DFT results

When Sr2AuGa (R3m) is calculated with DFT-HSE06, the density of states within about 0.2 eV of the Fermi level is 0.530 states/eV per atom and the mean Fermi velocity is 5.219 10⁵ m/s.

We ran rMGGAC on Na2IrBr6 (Fm-3m) and found that its density of states within about 0.2 eV of the Fermi level is 0.877 states/eV per atom.

We ran TM on VW3N5 (Cm, no. 8) and found that its density of states within about 0.2 eV of the Fermi level is 0.463 states/eV per atom.

When AuNbS3 (P21/m, no. 11) is calculated with DFT (LDA), the density of states within about 0.2 eV of the Fermi level is 0.079 states/eV per atom.

We ran DFT-r2SCAN on Li2MgSn (F-43m, no. 216) and found that its density of states within about 0.2 eV of the Fermi level is 0.043 states/eV per atom.

When BaPtTeSe6 (P312, no. 149) is calculated with DFT-PBEsol, the density of states within about 0.2 eV of the Fermi level is 0.496 states/eV per atom.

When WCu8 (I4/mmm) (on the lattice of WNi8) is calculated with BEEF-vdW, the density of states within about 0.2 eV of the Fermi level is 0.623 states/eV per atom.

When Ir5NiGe4 (Pm, no. 6) is calculated with DFT-r2SCAN, the density of states within about 0.2 eV of the Fermi level is 0.708 states/eV per atom.

We ran DFT-r2SCAN on V2W2Mo3 (C2/m, no. 12) (-0.75% biaxial strain in the (001) plane) and found that its density of states within about 0.2 eV of the Fermi level is 0.485 states/eV per atom, its energy relative to the unstrained cell is 2.492 meV/atom and its mean in-plane stress, positive in tension is -3.497 GPa.

We ran optB88-vdW on CrV2WN4 (P-6m2, no. 187) (+3% uniaxial strain along [0001], other dimensions held) and found that its density of states within about 0.2 eV of the Fermi level is 0.602 states/eV per atom.

We ran DFT-HSE06 on Ir3Co4Ru (Cm, no. 8) and found that its density of states within about 0.2 eV of the Fermi level is 0.489 states/eV per atom, its spin polarisation near the Fermi level is 12.76 % and its largest spin moment on one atom is 2.215 μB.

We ran rev-vdW-DF2 on chromium disulfide (CrS2) (I-42d, no. 122) and found that its density of states within about 0.2 eV of the Fermi level is 0.470 states/eV per atom, its spin polarisation near the Fermi level is 79.06 %, its largest spin moment on one atom is 2.044 μB and its energy relative to the octahedral (1T) structure is 241.3 meV/atom.

When NaHf2Cl6 (P-31m, no. 162) is calculated with DFT (LDA), the density of states within about 0.2 eV of the Fermi level is 0.842 states/eV per atom.

When VFe (Pm-3m) is measured, the ordered moment is 0.9 μB (for Fe, ordered alloy, sublattice average, slight atomic disorder, neutron diffraction). We ran MS2 on VFe (P4/nmm, no. 129) (remark: doubtful) and found that its density of states within about 0.2 eV of the Fermi level is 0.559 states/eV per atom, its mean Fermi velocity is 3.899 10⁵ m/s, its spin polarisation near the Fermi level is -2.29 % and its largest spin moment on one atom is 2.126 μB.

When Ge4SiC (P3m1, no. 156) (at 10 GPa) is calculated with GAM, the density of states within about 0.2 eV of the Fermi level is 0.132 states/eV per atom.

When NbNi (Pmma, no. 51) (+2.4% uniaxial strain along [001], other dimensions held) is calculated with DFT-PBEsol, the density of states within about 0.2 eV of the Fermi level is 1.081 states/eV per atom, the mean Fermi velocity is 2.974 10⁵ m/s, the energy relative to the unstrained cell is 6.522 meV/atom and the uniaxial stress, positive in tension is 6.754 GPa.

When PtCu3 (P4/nmm, no. 129) is calculated with WC, the density of states within about 0.2 eV of the Fermi level is 0.498 states/eV per atom.

When CoRhNiAg (Cmm2) (on the lattice of RuRhNiAg) is calculated with DFT-HSE06, the density of states within about 0.2 eV of the Fermi level is 0.437 states/eV per atom, the spin polarisation near the Fermi level is -34.01 % and the largest spin moment on one atom is 2.099 μB.

When Au4Li3 (Immm, no. 71) is calculated with DFT-r2SCAN, the density of states within about 0.2 eV of the Fermi level is 0.229 states/eV per atom.

Measurements on FePt (CuAuI type, P4/mmm) find an ordered moment of 2.8 μB (for Fe, 300 K, ordered, moment parallel to c, neutron diffraction). When iron platinum (FePt) (R-3m, no. 166) is calculated with PBEsol+SOC, the density of states within about 0.2 eV of the Fermi level is 0.766 states/eV per atom, the largest spin moment on one atom is 2.805 μB and the largest orbital moment on one atom, in size is 0.092 μB.

When NaCl-type zinc sulphide (-1.6% biaxial strain in the (001) plane) is calculated with r²SCAN+D3(BJ), the density of states within about 0.2 eV of the Fermi level is 0.085 states/eV per atom, the energy relative to the unstrained cell is 5.054 meV/atom and the mean in-plane stress, positive in tension is -3.047 GPa.

We ran DFT-HSE06 on VCoGe2 (P4/nmm, no. 129) (+1% biaxial strain in the (001) plane, other dimensions held) and found that its density of states within about 0.2 eV of the Fermi level is 0.399 states/eV per atom, its energy relative to the unstrained cell is 3.208 meV/atom and its mean in-plane stress, positive in tension is 3.729 GPa.

When V2MoZrN4 (P-6m2, no. 187) is calculated with r²SCAN+rVV10, the density of states within about 0.2 eV of the Fermi level is 0.590 states/eV per atom.

We ran WC on fluorite-type platinum dialuminide (Fm-3m, no. 225) (-1% uniaxial strain along [111]) and found that its density of states within about 0.2 eV of the Fermi level is 0.390 states/eV per atom and its mean Fermi velocity is 10.02 10⁵ m/s.

When Hf5Se3S (Cm, no. 8) is calculated with DFT-r2SCAN, the density of states within about 0.2 eV of the Fermi level is 0.430 states/eV per atom.

When La2CoNiCu2Si4 (P4mm, no. 99) (+3% biaxial strain in the (110) plane) is calculated with DFT-PBEsol (remark: doubtful), the density of states within about 0.2 eV of the Fermi level is 0.561 states/eV per atom.

We ran SOGGA on La3RuSi (Pm-3m, no. 221) and found that its density of states within about 0.2 eV of the Fermi level is 0.549 states/eV per atom, its shear modulus (Hill average) is 27.81 GPa, its Young's modulus (Hill average) is 72.71 GPa, its elastic constant C11 is 115.9 GPa, its elastic constant C12 is 36.36 GPa and its elastic constant C44 is 21.81 GPa.

We ran DFT-PBEsol on Nb3CoNi2Si3 (P3m1, no. 156) (remark: doubtful: the average over energy may be far from the value at the Fermi level itself, and can even change the other way) and found that its density of states within about 0.2 eV of the Fermi level is 0.568 states/eV per atom.

When CrRh2Te4 (C2/m, no. 12) (-3% biaxial strain in the (100) plane, other dimensions held) is calculated with BEEF-vdW, the density of states within about 0.2 eV of the Fermi level is 0.654 states/eV per atom, the spin polarisation near the Fermi level is 2.38 % and the largest spin moment on one atom is 2.348 μB.

We ran WC on VHf2TaSi4 (Pmmm, no. 47) and found that its density of states within about 0.2 eV of the Fermi level is 0.523 states/eV per atom.

When Y3Ru2Au (P4/mmm, no. 123) is calculated with HSEsol, the density of states within about 0.2 eV of the Fermi level is 0.418 states/eV per atom.

When cubic perovskite BaNbO3 (Pm-3m, no. 221) (-2% biaxial strain in the (110) plane) is calculated with DFT-PBEsol, the density of states within about 0.2 eV of the Fermi level is 0.235 states/eV per atom, the energy relative to the unstrained cell is 11.54 meV/atom and the mean in-plane stress, positive in tension is -6.952 GPa.